WC predicts that tetragonal Ta3Si2 (#127) (remark: doubtful: it includes the strain energy of another functional's geometry) has a formation enthalpy of -0.60 eV atom⁻¹. DFT-LDA predicts that cubic TiCuNiAl (#216) has a reflectance at 589 nm of 47.75 %, an index of refraction n for 589 nm light of 3.110, a k (589 nm) of 2.630, an index of refraction n for 193 nm light of 1.463 and a k (193 nm) of 2.191. r2SCAN meta-GGA gives a monoclinic BiAlTe3(0 0 1) slab (#11) (21.4 Å film) a calculated bandgap energy of 0.29 eV. HSE06+D3(BJ) gives hydrogen on the oxygen site (H_O) (site 3 of 4) in monoclinic SrBi2O4 (#12) (1 in 16) a calculated widest DOS gap near the Fermi level E_F of 3.478 eV and a calculated energy gap between occupied and unoccupied states of 0.000 eV. vdW-DF gives a neutral missing cadmium atom (v_Cd) in tetragonal Cd4OF6 (#137) (44-atom cell) a total magnetization of the cell of 2 μ_B and a max. atomic spin moment m_s of 0.924 μ_B. PET-OMAD-S (machine-learned potential) predicts that a neutral La vacancy (site 1 of 2) in La3ScSn12 (P4/mmm) (32-atom cell, from the pure elements) has a defect formation energy of 2.55 eV. DFT (PBEsol) gives a neutral missing iridium atom (v_Ir) in tetragonal UIrGa5 (#123) (28-atom cell) (remark: doubtful) a spin polarization ratio near the Fermi energy of 10.29 % and a max. atomic spin moment m_s of 1.710 μ_B. SOGGA gives a neutral missing yttrium atom (v_Y) in tetragonal Y2Ni4CuP3 (#115) (40-atom cell) an average DOS within approximately ±0.4 eV of the Fermi level of 0.556 states/eV per atom.